Calculated properties

Task: estimate the PBEsol result for SrBa4Se4S (No. 71).
Answer: formation energy -2.1 eV atom⁻¹